Calculated properties

Within r2SCAN+rVV10, a Ge atom (in F3Ge; bonded to 3 F, and to Cu of the surface) of reacted GeF4 (split into F3Ge (on Cu) and F (on Cu)) on clean Cu(111) surface (surface coverage 1.14 nm⁻²) (remark: other products may be lower) is found to have a shortest bond length Ge-F of 1.72 Å, a longest bond length Ge-F of 1.81 Å, a bond length Ge-Cu (to the surface) of 2.31 Å and a height above the adsorbate-free surface's top heavy atom of 2.2 Å.